## O vacancy near the interface of amorphous SiO2 on one-layer MoS2, d = 7.5 Å from interface 1 into a-SiO2, local coordination 2 × Si
r²SCAN+rVV10 results
remark: one site in one model; a metastable level in HSE06; includes a wider rearrangement of the stack; not converged with the cell's size; the same calculation in HSE06 missed its lab check
+2/+1 transition energy above the valence-band top of single-layer MoS2: 1.06 eV

## oxygen interstitial (O_i) in the vicinity of the monolayer MoS2/a-HfO2 interface, 0.1 Å into the monolayer MoS2 from interface 1, bonded to 1 S at charge 0, bonded to 1 H + 1 Hf at charge -2
TASK results
remark: one site in one model; a metastable level in HSE06; the defect moves or rebonds away from this site; the same calculation in HSE06 missed its lab check
-1/-2 transition energy above the valence-band top of single-layer MoS2: 1.06 eV